Calculated properties

| Formula | Space group | Case | Method | Remark | Result |
|---|---|---|---|---|---|
| NiAs-type NiBi | - | - | r²SCAN | - | volume 19.2 Å³/atom |
| Ga4P2AsSb | P-42m | - | SevenNet-0 (machine-learned potential) | - | lowest optical phonon at the zone centre (negative if imaginary) 71.49 cm⁻¹ |
| PTeAsSe2 | - | sheet | GGA-PBE | doubtful | electron affinity 4.59 eV |
| 2H-AgInO2 | P63/mmc | -2% biaxial strain in the (0001) plane | GGA-PBE | - | strain normal to the (0001) plane 1.072 % |